First-principles data

[DFT-PBEsol] Fe8Co4Si3Ge (P-43m): volume = 11 Å³ per atom
[vdW-DF3-opt1] B2 YAl (110) surface, 5.0 Å film: work function = 3.4 eV
[r²SCAN+rVV10] SrCaAg₂As₂ (11-20) surface (P-3m1), 11.1 Å film: computed band gap = 0.3 eV
[hybrid DFT (HSE06)] Mg₂ZrPt₃ (P4/mmm), neutral platinum-site vacancy (next to 4 Mg, 4 Pt and 4 Zr), 24-atom cell, from the pure elements (remark: doubtful: it includes the strain energy of another functional's geometry): defect formation energy = 2.7 eV
[r²SCAN+SOC] Sc5Ru4Au (P4/mmm), (110) surface, 6.8 Å film: density of states within about 0.2 eV of the Fermi level = 0.926 states/eV per atom
[mBEEF] Ba₆MgPbO₂ (Fm-3m) (remark: doubtful): energy of mixing from Ba3MgO and Ba3PbO in the Pm-3m structure = 26.06 meV/atom
[SevenNet-0 (machine-learned potential)] Ce₄N₂Se₃ (C2/c): volume = 23 Å³ per atom
[hybrid DFT (HSE06)] Ni₂Sn (P6₃/mmc), palladium dopant on a nickel site (11-fold site), 1 in 24: substitution energy = -0.3 eV
[GAM] ScZrZn₃, (010)-oriented film, about 13 Å thick (on the ordered crystal's own axes), with Lu for the outermost Sc: density of states within about 0.2 eV of the Fermi level = 0.732 states/eV per atom
[MACE-MPA-0 (machine-learned potential)] Pb₄SnSe₂STe₂ (Amm2) (remark: doubtful: the cell and its end members may not have kept one structure): energy of mixing from Pb4SnSe3Te2 and Pb4SnS3Te2 in the I4mm structure = 1.133 meV/atom
[PBEsol+DMFT] Ti₅VSn₂O₂ (Amm2): largest lasting moment of a d shell in the paramagnet = 0.510 μB, largest instantaneous moment of a d shell = 1.977 μB, mass enhancement of the quasiparticles = 1.352
[DFT (r2SCAN)] magnesium orthosilicate (Mg₂SiO₄) (P-3m1), molybdenum dopant on a silicon site, 1 in 6: net spin moment of the cell = 2 μB, largest spin moment on one atom = 1.069 μB